Formula & Space group & Case & Method & Remark & Result \\
\hline
Ruddlesden–Popper Sr4Cr3O10 & - & - & PBEsol & not the ground state & volume 11.7 Å³/atom \\
orthorhombic MoCoPt2 & No. 25 & +−+− spin arrangement & r²SCAN & - & computed band gap 0.00 eV \\
tetragonal GeBi2S4 & No. 119 & - & SevenNet-l3i5 (machine-learned potential) & - & wavenumber of the lowest-lying optical phonon at the Brillouin zone centre (negative if imaginary) -159.2 cm-1 \\
Li6UO6 & R-3m & +3% uniaxial strain along [1-100], other dimensions held & PBEsol & without LO-TO splitting & highest-frequency Γ mode without LO–TO splitting 694 cm-1 \\
Ba2CdIn7 & P-4m2 & - & PET-OMat-S (machine-learned potential) & - & volume 31.0 Å³/atom \\
trigonal ordered Rb0.5K0.5PbSb & No. 156 & - & PBEsol & - & Debye temperature from elastic wave velocities 137.1 K \\
rhombohedral Al7P2As3Bi2 & No. 160 & - & PET-OMat-S (machine-learned potential) & - & wavenumber of the lowest-lying optical phonon at the Brillouin zone centre (negative if imaginary) 27.99 cm-1 \\
CsCl-type ThBi & - & - & optB86b-vdW & - & volume 30.0 Å³/atom \\
monoclinic ordered SrTe0.5Se0.5S & No. 6 & - & rev-vdW-DF2 & - & density of states within about 0.2 eV of the Fermi energy 0.196 states/eV per atom \\
trigonal In7Sn2 & No. 162 & - & rSCAN & - & density of states within about 0.2 eV of the Fermi energy 0.534 states/eV per atom \\
trigonal barium zincate & No. 152 & uniaxial strain ∥ [0001]: +1% & rigid-ion Morse (force field) & - & strain energy 0.323 meV/atom; tension-positive uniaxial stress 0.597 GPa \\
Zr2TiS2Se4 & P3m1 & -2% biaxial strain in the (0001) plane & LDA & - & density of states within about 0.2 eV of the Fermi energy 0.203 states/eV per atom \\
Ni2Ge & P-62m & +1% biaxial strain in the (0001) plane & SG4 & - & density of states within about 0.2 eV of the Fermi energy 0.410 states/eV per atom \\
Mn4SnC2As & P-6m2 & on the lattice of Mn4GeC2As & r²SCAN & - & net magnetic moment μ 1.07 μB/atom \\
monoclinic MnSn & No. 12 & - & PBEsol & - & K0 106 GPa \\
hexagonal ZrNi7 & No. 187 & - & PBEsol & - & transverse acoustic velocity vT in polycrystalline form 2.749 km s⁻¹; Debye temperature from elastic wave velocities 407.3 K \\
monoclinic C2H6Zn & No. 14 & P = 4 GPa & HSE12s & - & computed band gap 5.22 eV \\
rhombohedral FePtF6 & No. 148 & - & SevenNet-l3i5 (machine-learned potential) & - & wavenumber of the lowest-lying optical phonon at the Brillouin zone centre (negative if imaginary) 85.89 cm-1 \\
trigonal CoNiCu9Al & No. 156 & - & MS0 & - & computed band gap 0.00 eV \\
orthorhombic YMn2B6 & No. 71 & - & SevenNet-l3i5 (machine-learned potential) & - & ΔHf -0.59 eV per atom \\
purple plague (AuAl2) & Fm-3m & +1% biaxial strain in the (111) plane & MACE-MPA-0 (machine-learned potential) & - & strain energy 2.293 meV/atom; average in-plane stress (σxx + σyy)/2 (tensile > 0) 1.957 GPa \\
Zr2FeIr2CoGa2 & P-4m2 & - & r²SCAN & doubtful & net magnetic moment μ 0.09 μB/atom \\
tetragonal Ir2PtNi & No. 123 & - & HSE06 & - & volume 13.4 Å³/atom \\
tetragonal La3CuN3 & No. 123 & - & MACE-MPA-0 (machine-learned potential) & - & elastic stiffness constant C44 39.53 GPa; Voigt-Reuss-Hill Poisson ratio ν_VRH 0.292; longitudinal acoustic velocity (polycrystalline average) 4.927 km s⁻¹; transverse acoustic velocity vT in polycrystalline form 2.671 km s⁻¹; Debye temperature from elastic wave velocities 339.2 K \\